HSE06 on r2SCAN+rVV10 geometries run on Hf0.75Zr0.25O2 in the antipolar orthorhombic phase, space group Pbca (No. 61), stress-free, Hf24Zr8O64 SQS supercell, one configuration (remark: not checked against measurements) finished: HOMO energy relative to the polar Pca2_1 phase, anion-aligned = -0.12 eV, lowest unoccupied level relative to that of the polar Pca21 phase, aligned at the anions = -0.18 eV
r2SCAN-D4//ωB97X-D3(BJ) run on gas-phase ion-pair formation e⁻ + AlMe2(nPr) → AlMe2⁺ + nPr⁻ + e⁻ (remark: not checked against measurements) finished: minimum energy thermochemically required for the reaction at 0 K = 9.49 eV